Calculated properties

At the RPBE on r2SCAN geometries level, a primary N recoil in BN (F-43m) (29.7 eV PKA bonded to 4 B, 184-atom supercell, 0 K, recoil along [1 0.08 0.09], 55° from the direction to a bonded neighbor, impact parameter 0.5 Å relative to the N atom 3.6 Å ahead, single trajectory) (remark: not checked against measurements) shows an energy stored in the relaxed damage of 15.26 eV.

According to r2SCAN molecular dynamics, a primary N recoil in Si3N4 (β-Si3N4, PKA on a threefold axis and bonded to 3 Si, 182-atom supercell, 0 K, recoil direction ~3° from [10-10], 6° from the direction to a bonded neighbor, impact parameter 0.2 Å with the Si atom 1.7 Å ahead) (remark: not checked against measurements) has an energy stored in the relaxed damage (after a recoil of 46.9 eV) of 8.60 eV and an energy stored in the relaxed damage (after a recoil of 51.4 eV) of 8.60 eV.

According to r2SCAN molecular dynamics, a primary Al recoil in AlAs (F-43m) (4 As nearest neighbours, 144-atom supercell at 0 K, initial velocity ~3° from [100] and 53° from the vector to one of those neighbours, aimed to miss the As atom 4.3 Å ahead by 1.8 Å) (remark: not checked against measurements) has an energy stored in the relaxed damage (after a recoil of 24.8 eV) of 6.60 eV.

At the HSE06 on r2SCAN geometries level, a recoiling Si atom in SiC (P63mc) (4H polytype, on one of the polytype's inequivalent sites, bonded to 4 C, 192-atom cell at 0 K, kicked about 3° off [0001], 3° from pointing at a bonded neighbour, on a line that passes 0.1 Å from the C atom 1.9 Å ahead, one trajectory after a recoil of 61.6 eV) (remark: not checked against measurements) shows an energy stored in the relaxed damage of 5.77 eV.

According to RPBE on r2SCAN geometries, a primary Al recoil in Al2O3 (structure: corundum, PKA coordination: 6 O, cell: 190 atoms, temperature: 0 K, recoil angle to [000-1]: ~3°, angle from head-on to a bonded neighbor: 61°, impact parameter: 0.2 Å (Al atom 3.8 Å ahead), recoil energy: 15.7 eV, one trajectory) (remark: not checked against measurements) has an energy stored in the relaxed damage of 2.32 eV.

According to RPBE on r2SCAN geometries, a primary P recoil in InP (F-43m) (one simulation of a primary knock-on atom with 4 bonds to indium, 0 K cell of 144 atoms, launched with 9.09 eV roughly 3° off [111] and 68° from head-on toward a bonded neighbor, launch line passing 2.2 Å from the indium atom 4.4 Å ahead) (remark: not checked against measurements) has an energy stored in the relaxed damage of 4.62 eV.

According to HSE06 on r2SCAN geometries, a primary In recoil in InGaAs2 (single 18.8 eV PKA trajectory in CuAu-ordered zinc blende, 144-atom cell, T = 0 K, struck atom bonded to 4 As, kicked about 3° off [100] and 56° from the nearest bond, line passing 1.9 Å from the As atom 4.5 Å ahead) (remark: not checked against measurements) has an energy stored in the relaxed damage of 5.50 eV.

At the r2SCAN molecular dynamics level, a recoiling Si atom in SiO2 (α-quartz structure, bonded to 4 O, 180-atom cell at 0 K, kicked along [0.27 -1 0.73 -0.64], 49° from pointing at a bonded neighbour, on a line that passes 1.2 Å from the O atom 3.3 Å ahead) (remark: not checked against measurements) shows an energy stored in the relaxed damage (after a recoil of 35.7 eV) of 5.18 eV, an energy stored in the relaxed damage (after a recoil of 42.8 eV) of 5.90 eV, an energy stored in the relaxed damage (after a recoil of 51.4 eV) of 6.07 eV, an energy stored in the relaxed damage (after a recoil of 56.3 eV) of 18.81 eV and an energy stored in the relaxed damage (after a recoil of 61.6 eV) of 18.42 eV.